First-principles data

formula & case & theory & remark & result \\
\hline
aminated monoclinic HfO$_{2}$(001) with 3.8 bridging NH$_{2}$ and 3.8 bridging OH per nm² & band of the antisymmetric N-H stretch of weakly hydrogen-bonded NH2 bonded to two Hf (2 modes per cell) at the reacting site after the step N-H* + HfCl4 → N-HfCl3* + HCl, lateral cell size 1.1 nm² & r²SCAN+rVV10 & such values missed their lab check in r2SCAN+rVV10; the product may have lower forms & mean harmonic wavenumber weighted by IR intensity 3525 cm-1; harmonic frequency ω of the deuterated analog (D for H) 2592 cm-1 \\
α-cristobalite SiO$_{2}$(101) surface with 4.9 single silanol groups per nm² & band of the antisymmetric Si-C stretch of CH3 bonded to Si (mixed with the motion of the slab's own bonds; rock of CH3 bonded to Si; 2 modes per cell) at the reacting site before the step O-SiMe3* + AlMe3 → O-AlMe2* + SiMe4 (earlier: SiMe3(NMe2) binds at O-H and loses NMe2 as HNMe2), lateral cell size 1.6 nm² & rev-vdW-DF2 & such values missed their lab check in r2SCAN+rVV10; less sure, as it couples to atoms that were held & mean harmonic wavenumber weighted by IR intensity 671 cm-1 \\